DFT results

Mo4/Mo(110), prior to any reaction with the substrate / RPBE (remark: the same calculation in r2SCAN+rVV10 missed its lab check) / energy of the heaped or upright form less the flat-lying form: 1.99 eV
oxygen-vacancy–hydrogen complex near the interface of an amorphous HfO₂ film on amorphous In₂O₃, 0.6 angstroms inside the In₂O₃ (amorphous) from interface 1 / r2SCAN (remark: one site in one model; a lower structure may be missing; the passivant doesn't stay bonded at the defect; includes a wider rearrangement of the stack; not checked against measurements) / binding energy (positive if bound) relative to a free H atom (Fermi level at the VBM of amorphous In2O3): 4.61 eV / binding energy (positive if bound) relative to a free H atom (Fermi level at mid-gap of amorphous In2O3): 4.05 eV / binding energy (positive if bound) relative to a free H atom (Fermi level at the CBM of amorphous In2O3): 3.48 eV